Calculated properties

1. I atom adsorbed on the Ir(111) surface: RPBE//rev-vdW-DF2 (remark: the same calculation in rev-vdW-DF2 missed its lab check on binding energies) harmonic-oscillator adsorption free energy at 10 Pa, 200 °C -1.35 eV, harmonic-oscillator adsorption free energy at 10 Pa, 300 °C -1.15 eV, harmonic-oscillator adsorption free energy at 10 Pa, 400 °C -0.94 eV
2. CH₂NH/Ti₅Si₃(0001) with mixed Si/Ti termination: RPBE//rev-vdW-DF2 (remark: the same calculation in rev-vdW-DF2 missed its lab check on binding energies; its magnetic state may differ from rev-vdW-DF2's; the program warned about an electronic state) harmonic-oscillator adsorption free energy at 10 Pa, 200 °C -0.49 eV, harmonic-oscillator adsorption free energy at 10 Pa, 300 °C -0.22 eV, harmonic-oscillator adsorption free energy at 10 Pa, 400 °C 0.05 eV
3. CH3CHCHCCH adsorbed on Al/Ir-terminated IrAl(110): rev-vdW-DF2 (remark: this method missed its lab check on binding energies) harmonic-oscillator adsorption free energy at 10 Pa, 200 °C -1.31 eV, harmonic-oscillator adsorption free energy at 10 Pa, 300 °C -0.99 eV, harmonic-oscillator adsorption free energy at 10 Pa, 400 °C -0.68 eV
4. AlF₂I adsorbed on an aluminum-terminated γ-TiAl(110) slab: optB88-vdW//rev-vdW-DF2 (remark: the same calculation in rev-vdW-DF2 missed its lab check on binding energies) harmonic-oscillator adsorption free energy at 10 Pa, 200 °C -0.94 eV, harmonic-oscillator adsorption free energy at 10 Pa, 300 °C -0.67 eV, harmonic-oscillator adsorption free energy at 10 Pa, 400 °C -0.40 eV